First-principles data

DFT (PBE) gives TiNb₃H₈ [Pm3̄m] (remark: doubtful: it includes the strain energy of another functional's geometry) an energy relative to the composition-weighted average of TiH₂ and NbH₂ in their Fm3̄m forms of -1.516 meV/atom.